First-principles data

With B3LYP-D4/C-PCM, we obtain for the wet-etch step in which aqueous H3O⁺ hydrolyzes the Si-C bond of a Si(OH)3-CH(SiH3)2 cluster representing SiC or SiCO (reactants plus 3 explicit H2O, etchant conc. 1 M, dissociative mechanism) (remark: this method missed its lab check; probably too high, as the hydronium must stay beside the bond) a Gibbs energy rise at 25 °C (between the two points that set ωB97M-V's barrier) of 175.9 kJ/mol.